Computed values

formula	symmetry	case	functional	remark	result
ZrSiO4	I41/amd	Al on Si's site next to Al on Si's site, charge -1, spin 1/2, about Cs symmetry	DD-PBE0 on HSE06 geometries	this charge is never the stable one	total aluminum spin population -0.01 electrons; total oxygen spin population 1.03 electrons; total silicon spin population 0.00 electrons; total zirconium spin population -0.02 electrons
wurtzite AlN	P63mc	Ca on Al's site next to Ga on Al's site, charge +1, spin 1, about C1 symmetry	DD-PBE0 on HSE06 geometries	-	total aluminum spin population 0.00 electrons; total calcium spin population 0.10 electrons; total gallium spin population -0.01 electrons; total nitrogen spin population 1.91 electrons